Crystal; Method; Remark; Added surface stress [N/m]
⅔ As + ⅓ P on Ge(111) at +0.7% strain; PBEsol; counted from the hydrogen-terminated face; 2.94
−1.5%-strained (111)-oriented diamond with a mixed 2:1 fluorine/hydrogen termination; PBEsol; counted from the hydrogen-terminated face; -1.24
slab of Si(111) (surface site fractions ⅔ H and ⅓ I, lattice strain +0.5%); VASP (PBE); counted from the hydrogen-terminated face; -0.0884
mixed H/Cl-terminated 3C-SiC(111) (Si face, H:Cl = 2:1, ε = −1%); our DFT code (LDA); counted from the hydrogen-terminated face; -0.139
CN-terminated C-face 3C-SiC(111) under +1% strain; PBEsol; counted from the hydrogen-terminated face; -1.98
Si(111) terminated with 2/3 ML CH3 and 1/3 ML SiH3 under −2.5% strain; our DFT code (LDA); counted from the hydrogen-terminated face; -0.384
silicon (111) surface strained by −3% with CH3 groups on two thirds of its sites and arsenic on the rest; VASP (PBE); counted from the hydrogen-terminated face; 1.38